Simulation summary

Within DD-PBE0, an interstitial O2 molecule in amorphous InGaZnO4 of low density (5.53 g/cm³) (remark: a learned potential made the glass; not checked against measurements, and a related check on crystals missed) is found to have a standard deviation of the defect transition level between charge states 0 and -2 across sites neighbouring voids of 0.27 eV, a standard deviation of the defect transition level between charge states 0 and -1 across sites neighbouring voids of 0.42 eV and a standard deviation of the defect transition level between charge states -1 and -2 across sites neighbouring voids of 0.25 eV.
A Ga atom (bonded to 4 O; 3.60 Å from the defect) at an O vacancy holding one H (charge +1; as H on metal; the missing O was bonded to 3 Ga; nearest metals Ga at 1.8 Å, Ga at 2.0 Å, Ga at 2.1 Å, Ga at 2.8 Å and Ga at 3.4 Å) in amorphous indium gallium zinc oxide with an atomic ratio of In:Ga:Zn = 1:4:1 was studied in HSE06 on r2SCAN geometries (remark: such values missed their lab check; a learned potential made the glass), where its ⁷¹Ga quadrupolar coupling constant C_Q equals -17.8 MHz.